First-principles data

compound & symmetry & case & functional & remark & result \\
\hline
amorphous In-Ga-Zn oxide (In:Ga:Zn = 10:1:1) & - & O atom (bonded to 3 In at 2.07 to 2.31 Å), defect-free, quenched sample 7 & r²SCAN with semicore states & such values missed their lab check; a learned potential made the glass & ¹⁷O quadrupolar coupling constant C_Q 4.55 MHz \\
the reaction CH3NHCCH* → CH3NCCH* + H* on Al/Cu-terminated θ-CuAl2(101) & - & - & harmonic transition-state theory on r²SCAN+rVV10//rev-vdW-DF2 & the same calculation in rev-vdW-DF2 missed its lab check on barriers; the surface itself rearranges & log10 k$_f$(200 °C) in s⁻¹ 0.2; log10 k$_f$(300 °C) in s⁻¹ 2.4; log10 k$_f$(400 °C) in s⁻¹ 3.9; log10 of the reverse reaction rate per site in s⁻¹ at unit coverages and 300 °C 1.3; reactive sticking coefficient at 300 °C (log10) 0.0 \\
clean Pd(111) & - & intact adsorbed EtSH, coverage = 0.95/nm2 & r²SCAN on r²SCAN+rVV10 geometries & - & WF after adsorption 4.19 eV \\
clean Ru(0001) & - & C atom (bonded to H and 2 C, and to Ru of the surface; C-C 1.44 to 1.48 Å, C-surface Ru 2.17 Å; one of 2 alike) of intact adsorbed Mo(C6H6)2, coverage = 0.99/nm2 & r²SCAN ΔSCF on r²SCAN+rVV10 geometries & not checked against measurements; partly dissociated, with a bond stretched by over 18%; at best metastable, as a reacted form is lower & core-level C 1s binding-energy shift (relative to C bonded to H, 2 C and Mo in gaseous Mo(C6H6)2, after adding the adsorbate-free surface's work function) -1.08 eV; initial-state part of the C 1s shift (relative to C bonded to H, 2 C and Mo in gaseous Mo(C6H6)2, after adding the adsorbate-free surface's work function) 1.30 eV; final-state (screening) part of the C 1s shift (relative to C bonded to H, 2 C and Mo in gaseous Mo(C6H6)2, after adding the adsorbate-free surface's work function) -2.38 eV \\
Pca2_1 Hf$_{0.5}$Zr$_{0.5}$O$_2$ (010) slab in vacuum (6 cation layers) & - & polar axis c, Hf and Zr in alternate planes, 2×1 cell, bare, doped with 2 N for O and 1 O vacancy per 53 Å² cell, dopants in the second cation layer & LDA on r²SCAN+rVV10 geometries & not checked against measurements & dopant solution energy referenced to NH$_3$ (taken up) and H$_2$O (released) 2.621 eV per N; change in vacuum-level offset upon doping (face nearer the dopants minus far face) -0.29 eV \\
t-HfO$_2$ (101) slab in vacuum (P42/nmc, 6 cation layers) & - & indexed on a 3.6 × 3.6 × 5.2 Å cell, with 2 H2O taken up on each face, doped with 1 Si for Hf per 45 Å² cell, dopants in the middle layers & PBEsol on r²SCAN+rVV10 geometries & not checked against measurements; sensitive to the arrangement of H; its sign can depend on which middle layer the dopants took & change in the vacuum-level step ΔE$_{vac}$ due to doping (high-E$_{vac}$ minus low-E$_{vac}$ surface, labeled before doping) -0.15 eV \\
a-HfO$_2$ (6.7 F/nm²) & - & C atom (bonded to 3 H and N; one of 4 alike) of intact adsorbed SiMe2(NMe2)2, coverage = 0.84/nm2 & HSE06 ΔSCF on r²SCAN+rVV10 geometries & not checked against measurements; one small patch, and a learned potential made the glass; the surface is metastable, as it has a lower form & C 1s binding energy shift relative to C bonded to 3 H and one N in gas-phase SiMe2(NMe2)2 0.72 eV \\
amorphous phase of In-Ga-Zn-O with 4:1:1 cation stoichiometry & - & O atom (neighbours Zn at 1.97 Å (which has 5 O), Ga at 1.97 Å (4 O), In at 2.19 Å (3 O), In at 2.22 Å (6 O); 3.6 Å from the defect) at an O vacancy (charge 0; the missing O was bonded to 3 In; nearest metals In at 1.5 Å, In at 2.3 Å, In at 2.8 Å, In at 3.8 Å and In at 3.9 Å) & LAK with a full core hole on r²SCAN geometries & such values missed their lab check; a learned potential made the glass; includes a lasting rearrangement of the glass & O K-edge XANES onset shift (same atom, with defect minus without) 0.54 eV; defect-induced shift of the same atom's O K-edge absorption centroid 0.17 eV \\
amorphous InGaO_x (In/Ga = 3/1) & - & O atom (neighbours In at 2.10 Å (which has 4 O), In at 2.17 Å (4 O), In at 2.18 Å (6 O), In at 2.25 Å (7 O); 2.7 Å from the defect) at an O vacancy (charge 0; the missing O was bonded to 4 In; nearest metals In at 1.7 Å, In at 2.2 Å, In at 2.4 Å, In at 2.8 Å and In at 3.3 Å) & r²SCAN with half a core hole & such values missed their lab check; a learned potential made the glass; it may ionize in a larger cell & O K-edge XANES onset shift (same atom, with defect minus without) -0.87 eV; defect-induced shift of the same atom's O K-edge absorption centroid -0.30 eV \\
tetragonal Ta & P4$_2$/mnm, No. 136 & Rh at a substitutional site, energetically preferred site among the inequivalent ones & PBEsol on r²SCAN geometries & not checked against measurements & solution energy of Rh relative to bulk Rh -1.38 eV \\
rhombohedral ZnInGaO$_4$ & R3m, No. 160 & Zn-site Be, RTA, T = 300 K, defect concentration 1×10²⁰ cm⁻³, charge state 0, ordered model & HSE06 (partly with r²SCAN force constants) + T-matrix and Boltzmann transport & the same calculation in r2SCAN missed its lab check; the real, disordered material conducts heat much less well & MFP below which phonons contribute 50% of the lattice thermal conductivity 170 nm \\
bare β-Ga$_2$O$_3$ (010) surface & - & surface O atom (bonded to Ga, and to Hf of the adsorbate; 0.8 Å above the adsorbate-free surface's top heavy atom) beside the adsorbed product of the step Hf(NMe2)4 → Hf(NMe2)3* + NMe2*, coverage = 0.73/nm2 & PBEsol ΔSCF on r²SCAN+rVV10 geometries & its lab check passed, but had no case like this; the surface is metastable, as it has a lower form; the product may have lower forms & O 1s BE (vs. E$_{vac}$ of the adsorbate-free surface, one-point calibration to experiment) 536.63 eV; O 1s binding energy shift relative to the substrate peak 0.20 eV \\